Within LAK on r²SCAN geometries, an O atom (bonded to 1 In and 2 Ga at 1.84 to 2.42 Å) in reduced-density amorphous InGaZnO4 (ρ = 4.75 g cm⁻³) (defect-free quenched configuration #1) (remark: such values missed their lab check; a learned potential made the glass) is found to have a ¹⁷O C_Q of 4.47 MHz. Within HSE06 on r²SCAN geometries, an O atom (bonded to 2 In and 2 Zn; 3.01 Å from the defect) at interstitial H (charge +1; as a hydroxyl; nearest metals Zn at 2.5 Å, Zn at 2.6 Å, In at 2.8 Å, Zn at 2.9 Å and Zn at 3.0 Å) in amorphous In-Ga-Zn oxide (In:Ga:Zn = 2:1:2) (remark: such values missed their lab check; a learned potential made the glass) is found to have a ¹⁷O C_Q of 3.57 MHz. Within r2SCAN meta-GGA, an O atom (bonded to 1 Ga and 2 Zn; 2.37 Å from the defect) at interstitial H (charge -1; as H on metal; nearest metals In at 1.7 Å, Zn at 2.3 Å, Ga at 3.0 Å, In at 3.4 Å and In at 3.4 Å) in a-In–Ga–Zn–O with cation ratio In:Ga:Zn = 2:1:1 (remark: such values missed their lab check; a learned potential made the glass; usually not the lowest form at this charge) is found to have a ¹⁷O C_Q of 6.33 MHz and a quadrupole asymmetry parameter η of 0.27. Within HSE06 on r²SCAN geometries, an O atom (bonded to 1 In and 2 Ga at 1.85 to 2.14 Å) in a-In–Ga–Zn–O with cation ratio In:Ga:Zn = 1:2:1 (defect-free quenched configuration #2) (remark: such values missed their lab check; a learned potential made the glass) is found to have a ¹⁷O C_Q of 5.56 MHz. Within r2SCAN meta-GGA, an O atom (bonded to 2 In, 1 Ga and 1 Zn at 1.86 to 2.24 Å) in amorphous In-Ga-Zn oxide (In:Ga:Zn = 3:1:1) (defect-free, quenched sample 2) (remark: such values missed their lab check; a learned potential made the glass) is found to have a ¹⁷O C_Q of -2.24 MHz and a quadrupole asymmetry parameter η of 0.71. Within LAK on r²SCAN geometries, an O atom (bonded to 1 In, 2 Ga and 1 Zn; to 2 Ga and 1 Zn without the defect; 3.64 Å from the defect) at an O vacancy (charge +2; the missing O was bonded to 1 In and 2 Ga; nearest metals Ga at 2.3 Å, In at 2.3 Å, Ga at 2.8 Å, Ga at 3.2 Å and Ga at 3.2 Å) in a-In–Ga–Zn–O with cation ratio In:Ga:Zn = 1:3:2 (remark: such values missed their lab check; a learned potential made the glass) is found to have a ¹⁷O C_Q of 3.63 MHz. Within HSE06 on r²SCAN geometries, an O atom (bonded to 3 Ga; 2.75 Å from the defect) at an O vacancy holding one H (charge +1; as H on metal; the missing O was bonded to 3 Ga; nearest metals Ga at 1.8 Å, Ga at 2.2 Å, Ga at 2.3 Å, Ga at 2.8 Å and Ga at 3.4 Å) in amorphous indium-gallium oxide (1:5 In:Ga) (remark: such values missed their lab check; a learned potential made the glass) is found to have a ¹⁷O C_Q of 6.11 MHz. An O atom (bonded to 3 Ga; 2.76 Å from the defect) at interstitial H (charge -1; as H on metal; nearest metals Ga at 1.6 Å, Ga at 2.5 Å, Ga at 2.8 Å, Ga at 3.0 Å and Ga at 3.3 Å) in amorphous gallium-zinc oxide (5:1 Ga:Zn) was studied in LAK on r²SCAN geometries (remark: such values missed their lab check; a learned potential made the glass; usually not the lowest form at this charge), where its ¹⁷O C_Q equals 5.09 MHz. Within r2SCAN meta-GGA, an O atom (bonded to 3 In and 1 Zn; 3.18 Å from the defect) at interstitial H (charge -1; as a hydroxyl; nearest metals Zn at 2.3 Å, Zn at 2.4 Å, Zn at 2.8 Å, Zn at 2.8 Å and In at 2.8 Å) in amorphous In-Ga-Zn oxide (In:Ga:Zn = 5:1:6) (remark: such values missed their lab check; a learned potential made the glass; it may ionize in a larger cell; metals trap two of the electrons, and in HSE06 such forms are almost never as stable as charge +1; includes a lasting rearrangement of the glass) is found to have a ¹⁷O C_Q of -1.58 MHz and a quadrupole asymmetry parameter η of 0.56.